Calculated properties

Compound & Symmetry & Functional & Volume [Å3/atom] \\
\hline
ZrSn2SeS5 & P3m1 & r2SCAN+rVV10 & 23 \\
CaZr$_{2}$Se$_{4}$ & P2/m & r²SCAN & 25 \\